{"formula": "triclinic Rb2InBiBr4Cl2", "sg": "P1, No. 1", "xc": "r2SCAN+D4", "remark": "doubtful: it includes the strain energy of another functional's geometry", "ΔE_mix vs. R3 Rb2InBiCl6 and R3 Rb2InBiBr6 [meV per atom]": 0.404}